First-principles data

Compound & Symmetry & Case & Theory & Remark & ω_max(Γ) [cm-1] \\
\hline
GaAlSb2 & P3m1 & -1.5% biaxial strain in the (11-20) plane & PET-OMat-S (machine-learned potential) & without LO-TO splitting & 313 \\